| Formula | Space group | Theory | Convex hull distance ΔE_hull [meV atom⁻¹] | Cohesive energy of the solid [eV/atom] | ρ [g/cm³] |
|---|---|---|---|---|---|
| Ga2Ca3Cl8 | C2/m, No. 12 | r2SCAN+rVV10 | 101 | 3.92 | 2.34 |